We ran r²SCAN+U on triclinic Ba₂YMoO₆ (P-1, no. 2) and found that its calculated density is 6.20 g/cm³.
We ran DFT-r2SCAN on orthorhombic SrHAsO₄·H₂O (Pbca, no. 61) and found that its shear modulus is 25.4 GPa, its modulus of elasticity in tension is 66.3 GPa, its Poisson's ratio ν is 0.30, its calculated density is 3.64 g/cm³, its modulus of hydrostatic compression is 55.3 GPa and its Ranganathan–Ostoja-Starzewski anisotropy index is 0.38. Measurements on SrHAsO4(H2O) (phase not stated) find a density of 3.606 g/cm³ (288 K).
When monoclinic K₂NpCl₇ (C2/c, no. 15) is calculated with r²SCAN+U, the Vzz at the K nucleus is 0.94 ×10²¹ V/m², the asymmetry parameter η of the K EFG tensor is 0.51, the magnitude of e²qQ/h at the K site is 1.37 MHz and the max. NQR freq. (K) is 0.715 MHz.
We ran DFT-r2SCAN on monoclinic Nb₂PtGa (P2₁/m, no. 11) and found that its bulk modulus B0 is 197 GPa.
We ran r²SCAN+rVV10 on trigonal Ac₂GeBr₂ (P-3m1, no. 164) and found that its electron mass m* in the basal (ab) plane is 0.31 m0 and its me* along c is 0.74 m0.
We ran DFT-r2SCAN on monoclinic SnIrS (P2₁/c, no. 14) and found that its elastic tensor component C44 is 71.8 GPa, its elastic tensor component C55 is 58.1 GPa, its elastic tensor component C66 is 85.4 GPa, its elastic tensor component C15 is -1.8 GPa, its elastic tensor component C25 is -15.9 GPa and its elastic tensor component C35 is -26.5 GPa.
We ran r²SCAN+rVV10 on orthorhombic Cs₂LiLuBi₂ (Ibam, no. 72) and found that its energy above the hull (EAH) is 0.0 meV per atom, its cohesive energy of the solid is 2.89 eV/atom, its calculated density is 6.05 g/cm³ and its energy of formation including the spin-orbit interaction is -0.735 eV/atom.
When monoclinic Y₄AsPTe₂ (P2/m, no. 10) is calculated with r²SCAN+rVV10, the elastic tensor component C46 is 22.0 GPa.